DFT results

Q: What does HSE06@PBE give for Al3 Ga2 In1 N6 (Cm)?
A: The theoretical minimum direct band gap is 3.240 eV.

Q: What does DFT-PBE give for Pb2 S6 Sn1 Ti1 (Amm2)?
A: The theoretical minimum direct band gap is 1.367 eV.